Calculated properties

orthorhombic PuZnRa2O6 (Immm, no. 71) | r2SCAN+U | NN Zn–O separation 1.98 Å | NN Pu–O separation 2.03 Å | NN Ra–O separation 2.98 Å
monoclinic CuFe3P4O16 (Pm, no. 6) | r2SCAN+U | NN P–O separation 1.50 Å | NN Cu–O separation 1.80 Å | NN Fe–O separation 1.90 Å
tetragonal C28H16N10NiS4 (I-4, no. 82) | r2SCAN+rVV10 | NN C–H separation 1.08 Å | distance between nearest nitrogen atoms 1.30 Å | NN C–N separation 1.32 Å | distance between nearest carbon atoms 1.38 Å | NN C–S separation 1.74 Å | NN Ni–N separation 2.04 Å
Sr2CoMoO6 (P21/c) | r2SCAN+U | NN Mo–O separation 1.92 Å | NN Co–O separation 2.08 Å | NN Sr–O separation 2.54 Å
monoclinic BiLiKCl5 (C2/c, no. 15) | r2SCAN+rVV10 | NN Li–Cl separation 2.33 Å | NN Bi–Cl separation 2.71 Å | NN K–Cl separation 3.06 Å
monoclinic C2H12FN6O3P (Cm, no. 8) | r2SCAN+rVV10 | NN H–N separation 1.01 Å | NN C–N separation 1.33 Å | NN P–O separation 1.52 Å | NN P–F separation 1.59 Å
triclinic C22H22N4NiO4 (P-1, no. 2) | r2SCAN+rVV10 | NN H–C separation 1.08 Å | NN N–C separation 1.16 Å | NN C–O separation 1.27 Å | distance between nearest carbon atoms 1.38 Å | NN Ni–O separation 2.01 Å
triclinic C15H12Cl2O2 (P-1, no. 2) | r2SCAN+rVV10 | NN H–O separation 1.01 Å | NN C–H separation 1.08 Å | NN C–O separation 1.23 Å | distance between nearest carbon atoms 1.39 Å | NN C–Cl separation 1.74 Å
orthorhombic Hf7B6C3 (Cmmm, no. 65) | DFT-r2SCAN | distance between nearest boron atoms 1.82 Å | NN Hf–C separation 2.22 Å | NN Hf–B separation 2.47 Å
beta-cerium disulfide | DFT-r2SCAN | distance between nearest sulfur atoms 2.10 Å | NN Ce–S separation 2.88 Å
orthorhombic IrY2 (Pnma, no. 62) | DFT-r2SCAN | NN Y–Ir separation 2.80 Å
Na3PaF7 (Cm) | DFT-r2SCAN | NN Pa–F separation 2.21 Å | NN Na–F separation 2.26 Å
tetragonal Zn4AuPt3Ba2 (P-4m2, no. 115) | DFT-r2SCAN | NN Pt–Zn separation 2.58 Å | NN Au–Zn separation 2.61 Å | NN Ba–Pt separation 3.40 Å
Zr2PdZn16 (R3m) | DFT-r2SCAN | distance between nearest zinc atoms 2.47 Å | NN Pd–Zn separation 2.61 Å | NN Zr–Zn separation 2.95 Å | NN Zr–Pd separation 3.03 Å
monoclinic MoCa2N3 (C2/c, no. 15) | DFT-r2SCAN | NN Mo–N separation 1.84 Å | NN Ca–N separation 2.40 Å
C4H6FKN2O6S (P-1) | r2SCAN+rVV10 | NN K–O separation 2.70 Å
monoclinic C10H14Cu2I2N4Se2 (P2_1/c, no. 14) | r2SCAN+rVV10 | NN C–H separation 1.08 Å | NN C–N separation 1.35 Å | NN C–Se separation 1.86 Å | NN Cu–Se separation 2.48 Å | NN Cu–I separation 2.63 Å
La2Ga3Sn3 (Pmmm) | DFT-r2SCAN | NN Ga–Sn separation 3.08 Å | distance between nearest gallium atoms 3.11 Å | distance between nearest tin atoms 3.21 Å | NN La–Ga separation 3.22 Å
KVF6 (R-3) | DFT-r2SCAN | NN V–F separation 1.78 Å | NN K–F separation 2.83 Å
hexagonal Ni3Y2Si (P6_3/mmc, no. 194) | DFT-r2SCAN | NN Ni–Si separation 2.47 Å | NN Y–Ni separation 2.88 Å
hexagonal CuBaSb (P6_3/mmc, no. 194) | r2SCAN+rVV10 | NN Cu–Sb separation 2.64 Å | NN Ba–Cu separation 3.55 Å
triclinic C7H12ClNO3S (P-1, no. 2) | r2SCAN+rVV10 | NN H–Cl separation 2.00 Å
Hf2VIn (P4/mmm) | DFT-r2SCAN | NN Hf–V separation 2.88 Å | NN Hf–In separation 3.05 Å
NaBrO2 (P21/c) | DFT-r2SCAN | NN Br–O separation 1.74 Å | NN Na–O separation 2.38 Å
tetragonal ordered NbW0.25Mo0.75 (P4/mmm, no. 123) | DFT-r2SCAN | NN Nb–Mo separation 2.79 Å | NN Nb–W separation 2.80 Å
cubic VNaCs2Br6 (Fm-3m, no. 225) | r2SCAN+U+rVV10 | NN V–Br separation 2.55 Å | NN Na–Br separation 2.86 Å | NN Cs–Br separation 3.83 Å
NbClF8 (Pcca) | r2SCAN+rVV10 | NN Cl–F separation 1.60 Å | NN Nb–F separation 1.86 Å
monoclinic C15H8BrCl2FO (Pc, no. 7) | r2SCAN+rVV10 | NN C–H separation 1.08 Å | NN C–O separation 1.22 Å | NN C–F separation 1.34 Å | distance between nearest carbon atoms 1.35 Å | NN C–Cl separation 1.72 Å | NN C–Br separation 1.89 Å
tetragonal Sn6Co4Hf (I-42m, no. 121) | DFT-r2SCAN | NN Co–Sn separation 2.48 Å | NN Hf–Co separation 3.00 Å
Gd2ZnPo2O6(SO4)2 (P-1) | DFT-r2SCAN | NN S–O separation 1.48 Å | NN Po–O separation 2.00 Å | NN Zn–O separation 2.00 Å | NN Gd–O separation 2.25 Å
monoclinic RbPaB2O6 (C2/c, no. 15) | DFT-r2SCAN | NN B–O separation 1.37 Å | NN Pa–O separation 2.16 Å | NN Rb–O separation 2.84 Å
Ti4Ir7Si6 (Im-3m) | DFT-r2SCAN | NN Ir–Si separation 2.45 Å | NN Ti–Ir separation 2.79 Å